Relaxed structures from a DFT study of Al on Hf's site next to N on O's site in HfZrO4 (Pc); polar orthorhombic phase, Hf and Zr in alternate (001) planes, on the O site with 2 Hf and 1 Zr at a mean 2.11 Å

They can include metastable forms, forms that only their symmetry keeps from distorting, and reference structures, such as a clean host or a free molecule. Many lattices were held, and may come from another functional. Learned potentials proposed many of the starting structures, and made any amorphous part.

A supercell with the defect (1 Al, 23 Hf, 1 N, 95 O and 24 Zr atoms, charge +3, net moment 1 μB), relaxed in HSE06:
144
Lattice="-5.2731 -10.1022 5.0861 -5.25 5.0511 -10.1482 5.2808 -5.0511 -10.1641" pbc="T T T"
Zr -0.121 -1.182 -17.789
O -1.386 -4.862 -16.484
O -1.407 0.208 -16.498
O -0.692 -2.183 -15.979
Hf -2.425 -6.213 -15.22
Hf 0.16 -3.858 -15.223
Hf -2.406 -1.203 -15.238
O -3.822 -5.241 -13.969
O -1.193 -4.874 -13.956
O -3.882 -0.26 -13.994
O -1.204 0.181 -13.974
O -4.557 -7.923 -13.403
O -1.905 -7.242 -13.427
O -4.559 -2.923 -13.371
O 0.709 -2.852 -13.422
O -1.908 -2.182 -13.428
Zr -2.771 -8.921 -12.678
Zr -5.416 -6.234 -12.673
Zr -0.162 -6.242 -12.661
Zr -2.769 -3.88 -12.692
Zr 2.471 -3.8 -12.657
Zr -0.137 -1.179 -12.688
Zr -2.724 1.141 -12.7
O -4.039 -10.293 -11.414
O -1.4 -9.958 -11.416
O -4.02 -5.248 -11.396
O 1.221 -5.221 -11.406
O -1.401 -4.863 -11.396
O 3.855 -4.872 -11.425
O -4.016 -0.16 -11.417
O -1.401 0.194 -11.419
O -3.396 2.254 -11.025
O -3.373 -7.904 -10.87
O -6.079 -7.26 -10.876
O -0.731 -7.268 -10.876
O -3.328 -2.841 -10.871
O 1.917 -2.849 -10.845
O -5.967 -2.182 -10.809
O -0.69 -2.163 -10.84
Hf -2.455 -11.289 -10.152
Hf -5.082 -8.92 -10.155
Hf 0.195 -8.948 -10.171
Hf 2.809 -6.253 -10.176
Hf -2.454 -6.231 -10.144
Hf -7.604 -6.074 -10.062
Hf -5.022 -3.857 -10.132
Hf 0.174 -3.871 -10.147
Hf -2.438 -1.179 -10.132
Hf -5.069 1.179 -10.149
O -3.845 -10.288 -8.909
O -1.193 -9.927 -8.91
O -3.814 -5.232 -8.873
O 1.435 -5.242 -8.914
O -1.187 -4.878 -8.889
O 4.052 -4.867 -8.91
O -6.433 -4.84 -8.86
O -3.797 -0.164 -8.874
O -6.445 0.187 -8.886
O -1.179 0.224 -8.907
O -4.551 -7.925 -8.354
O 0.723 -7.932 -8.371
O 3.359 -7.235 -8.384
O -4.512 2.189 -8.376
O -1.934 -12.247 -8.336
O -7.157 -7.229 -8.331
O -1.909 -7.235 -8.325
O -4.507 -2.854 -8.335
O 0.719 -2.889 -8.278
O -7.191 -2.158 -8.317
O -1.847 -2.181 -8.326
Zr -0.075 -1.104 -7.771
Zr -0.144 -6.263 -7.676
Zr 2.495 -3.928 -7.682
Zr -0.136 -11.26 -7.614
Zr -2.783 -8.942 -7.643
Zr 2.495 -8.923 -7.615
Zr -5.394 -6.241 -7.581
Zr -2.755 -3.866 -7.604
Zr -8.049 -3.819 -7.552
Zr -5.413 -1.18 -7.607
Zr -2.772 1.182 -7.576
O 1.267 -5.27 -6.372
O -4.02 -10.278 -6.347
O 1.235 -10.28 -6.341
O -1.378 -9.864 -6.335
O -9.334 -5.189 -6.305
O -4.03 -5.209 -6.315
O -6.685 -4.873 -6.321
O -1.376 -4.885 -6.319
O -4.069 -0.165 -6.304
O -1.364 -0.16 -6.307
O -0.73 -12.288 -5.807
O -3.332 -7.908 -5.82
O 1.932 -7.927 -5.787
O -5.983 -7.239 -5.788
O -8.623 -2.834 -5.771
O -3.224 -2.839 -5.796
O -5.959 -2.202 -5.798
O -3.344 2.159 -5.784
O -0.617 -7.103 -5.666
O 1.743 -2.746 -5.565
Hf -2.42 -11.263 -5.084
Hf -5.065 -8.895 -5.1
Hf 0.2 -8.921 -5.057
Hf -7.729 -6.226 -5.076
Al 0.04 -4.848 -5.111
Hf -5.077 -3.867 -5.054
Hf 0.184 -13.942 -5.047
Hf -2.508 -6.251 -5.044
Hf -2.616 -1.125 -4.956
N 0.65 -3.021 -4.869
O -3.837 -10.279 -3.837
O -1.206 -9.942 -3.809
O -9.096 -5.222 -3.803
O -3.823 -5.216 -3.796
O -1.178 -4.963 -3.804
O -6.447 -4.871 -3.808
O -3.877 -0.133 -3.766
O -1.238 0.219 -3.802
O 0.799 -2.739 -3.565
O -1.955 -12.292 -3.257
O -4.546 -7.924 -3.295
O -7.206 -7.249 -3.296
O -4.497 -2.814 -3.321
O -1.84 -2.198 -3.347
O -1.948 -7.256 -3.239
Zr -2.782 -8.915 -2.521
Zr -5.434 -6.253 -2.536
Zr -0.159 -6.297 -2.468
Zr -2.756 -3.872 -2.545
Zr -0.202 -1.075 -2.495
O -4.031 -10.339 -1.252
O -4.05 -5.254 -1.26
O -1.414 -4.873 -1.255
O -1.365 -9.864 -1.242
O -6.044 -7.358 -0.782
O -3.371 -2.855 -0.766
O -0.743 -2.213 -0.786
O -3.358 -7.931 -0.703
Hf -5.069 -8.935 0.027
Hf -2.464 -6.226 0.016
O -3.84 -10.248 1.3
O -3.835 -5.225 1.264
O -4.581 -7.902 1.795
